Computed values

LAK on r²SCAN geometries predicts that heavily iodine-doped ZnO (P63mc, 6.25% of the oxygen replaced, 2.6×10²¹ dopant atoms/cm³) (periodic array of neutral dopants, at the undoped r2SCAN lattice, no spin-orbit coupling) (remark: the same calculation in HSE06 missed its lab check) has a rigid-band optical mass m*_opt along c of the undoped crystal at matched electron density of 0.567 m_0 and a conductivity effective mass perpendicular to c (pristine host, rigid-band model, same electron density) of 0.586 m_0.
transition-state theory on ωB97M-V//r²SCAN+rVV10 gives (diethylamino)trimethylsilane adsorbed on amorphous SiO2 with 4.1 OH per nm² (1.45 nm² cell, gas at 10 Pa) (remark: not checked against measurements; one patch of a glass that a learned potential made; the slab has a lower form) a log10(equilibrium coverage) of the molecularly adsorbed species at 250 °C, as a fraction of sites and with reactions neglected of -5.6.
GGA-PBEsol predicts that Y-doped wurtzite Al0.67Sc0.33N with Y on 16.7% of cation sites ((0001) film at -2% biaxial strain, one quasi-random Al24Sc16Y8N48 cell, single domain) (remark: not checked against measurements) has an elastic stiffness coefficient c11 (Voigt notation) of 250 GPa, an elastic stiffness coefficient c12 (Voigt notation) of 151 GPa, an elastic stiffness coefficient c13 (Voigt notation) of 131 GPa, an elastic stiffness coefficient c33 (Voigt notation) of 177 GPa and an elastic stiffness coefficient c44 (Voigt notation) of 76 GPa.
r²SCAN+rVV10 predicts that SF6 on the bare molybdenum (110) surface (coverage 0.89 per nm², reacted: split into S (on Mo) and 6 × F (on Mo), 6 S-F bonds opened) (remark: this method missed its lab check; other products may be lower) has an energy of reactive adsorption from the gas phase, negative for exothermic adsorption of -16.23 eV.
ωB97M-V//ωB97X-D3(BJ) gives the gas-phase dissociation GaMe2(NMe2)⁺ → GaMe2⁺ + NMe2 (remark: not checked against measurements) a dissociation energy at 0 K of 1.87 eV.
PBEsol on rescaled r²SCAN geometries gives the H-N interstitial pair in copper dialuminide [I4/mcm] (θ phase structure, 96-site supercell, 4.45 Å apart, sharing no host neighbours, H beside 2 Al, N beside 4 Al) (remark: not checked against measurements) a binding energy of the complex (positive if association is favoured) of 0.031 eV.
ωB97M-V//r²SCAN+rVV10 predicts that the ligand transfer F* + SiCl2(CH3)2 → Cl* + SiFCl(CH3)2, which hands Cl to a top Zr atom (originally bonded to 5 F and 3 O) on surface-fluorinated monoclinic ZrO2(-111) (F coverage: 18.0 atoms/nm²) (1.33 nm² cell) (remark: not checked against measurements; the product has a lower form; the starting site has a lower form; the surface is metastable, as it has a lower form) has a reaction energy from the separated reactants to the separated products of 0.72 eV and an E_des of the gaseous product of 1.29 eV.
ωB97M-V/SMD//B3LYP-D4 predicts that the wet-etch step in which HF in water breaks the Ge-Cl bond of Ge(OH)3-Cl (3 further explicit waters, etchant at 1 mol/L, associative path) (remark: this method missed its lab check) has an electronic energy change from the isolated reactants to the product complex of -42.6 kJ mol⁻¹.